First-principles data

Crystal  System  Functional  Remark  Proportion of Zr 5s character in the vertically ionised molecular orbital [%]  Proportion of Zr 4d character in the vertically ionised molecular orbital [%]  r.m.s. radius of the orbital that loses an electron on vertical ionisation [Å]
gaseous ZrMe  name: methylzirconium  ωB97M-V//ωB97X-D3(BJ)  a ground state's spin is unsure  79  17  2.1
gaseous ZrEt  name: ethylzirconium  ωB97M-V//ωB97X-D3(BJ)  a ground state's spin is unsure  81  15  2.1